DFT results

threefold-coordinated As with a dangling bond (bonded to one Al, one Ga and one In) near the interface of Al2O3 on As-terminated (001) In0.5Ga0.5As, 1.0 Å into the In0.5Ga0.5As from interface 2, the lower As-terminated (001) face of In0.5Ga0.5As against Al2O3, total charge 0, reaction: As-H + HCl → As-Cl + H2 | RPBE (remark: one path at one site in one model; an end point may not be fully relaxed; the path dips below its end; not checked against measurements) | energy of the final state relative to the neutral passivated site alone and HCl in the gas: 1.46 eV